Calculations on a surface Al atom (bonded to 9 Al, and to O of the adsorbate; 0.1 Å above the adsorbate-free surface's top heavy atom; one of 3 alike) beside reacted O3 (split into 3 × O (on Al)) on adsorbate-free Al (111) facet (coverage = 0.91/nm2) with r2SCAN ΔSCF on r2SCAN+rVV10 geometries (remark: its lab check passed, but had no case like this; other products may be lower) yield an EB(Al 2p3/2) (EF = 0, calibrated to one experimental line) of 73.15 eV, a XPS chemical shift of Al 2p3/2 from the substrate component of 0.50 eV, an initial-state component of the Al 2p3/2 binding energy shift with respect to the substrate line of 0.40 eV and a ΔBE_final(Al 2p3/2) vs. substrate peak of 0.10 eV.